Computed values

At the level of a mean-field microkinetic model on r²SCAN+rVV10//rev-vdW-DF2 (worse than guessing on published processes), TiSi thermal ALD on TiSi(210), Si-terminated (axes b < c < a), dosing TiI4, then Si2Cl6, then H2 (doses: 10 Pa for 2 s then 100 Pa for 10 s then 100 Pa for 10 s, with 5 s purges) (remark: this model missed its lab check; some by-products' volatility is assumed; no growth of TiSi; that may be false, as this functional puts deposition too far uphill) shows a net Si growth per cycle (100 °C) of 0.00 atoms/nm², a net Ti growth per cycle (100 °C) of 0.00 atoms/nm², a net Si growth per cycle (400 °C) of 0.00 atoms/nm² and a net Ti growth per cycle (400 °C) of 0.00 atoms/nm².
According to a mean-field microkinetic model on optB88-vdW//rev-vdW-DF2 (worse than guessing on published processes), thermal ALD of ZrSi2 on Si-terminated ZrSi2(021) (axes c < a < b) from ZrCl4, then SiH3CH3 (doses: 10 Pa for 2 s then 100 Pa for 10 s, with 5 s purges) (remark: this model missed its lab check; saturation is unsure, as dense layers rebuild the surface; no growth of ZrSi2, with solid C favoured; that may be false, as this functional puts deposition too far uphill) has a net Si growth per cycle (300 °C) of 0.00 atoms/nm², a net Zr growth per cycle (300 °C) of 0.00 atoms/nm², a net Si growth per cycle (400 °C) of 0.00 atoms/nm² and a net Zr growth per cycle (400 °C) of 0.00 atoms/nm².
According to a mean-field microkinetic model on r²SCAN+rVV10//rev-vdW-DF2 (worse than guessing on published processes), thermal ALD of TiSi2 on Si/Ti-terminated C54-TiSi2(131) (axes a < b < c) from TiCpCl3, then Si2Cl6, then H2 (doses: 10 Pa for 2 s then 100 Pa for 10 s then 100 Pa for 10 s, with 5 s purges) (remark: this model missed its lab check; the model has no sink for the precursor's carbon, so any that stays limits growth; no growth of TiSi2; that may be false, as this functional puts deposition too far uphill) has a net Si growth per cycle (100 °C) of 0.0065 atoms/nm² and a net Ti growth per cycle (100 °C) of 0.00 atoms/nm².
At the level of a mean-field microkinetic model on r²SCAN+rVV10//rev-vdW-DF2 (worse than guessing on published processes), Ti5Si3 thermal ALD with alternating Ti(C6H6)2 and Si3H8 pulses, Ti(C6H6)2 first, on Ti5Si3(0001) with mixed Si–Ti termination (doses: 10 Pa for 2 s then 100 Pa for 10 s, with 5 s purges) (remark: this model missed its lab check; growth from the precursor alone may be false; the model has no sink for the precursor's carbon, so any that stays limits growth; no growth of Ti5Si3, with solid SiC favoured; that may be false, as this functional puts deposition too far uphill) shows a net Si growth per cycle (300 °C) of 0.00 atoms/nm², a net Ti growth per cycle (300 °C) of 0.00 atoms/nm², a net Si growth per cycle (400 °C) of 0.00 atoms/nm² and a net Ti growth per cycle (400 °C) of 0.00 atoms/nm².